Within DFT (r2SCAN), WMo2Co (R-3m) is found to have a cell volume per atom of 14.9 Å³/atom.
TiNbCo₂Cu (Ama2) was studied in hybrid DFT (HSE06) (remark: doubtful: it includes the strain energy of another functional's geometry), where its enthalpy of formation equals 0.09 eV per atom.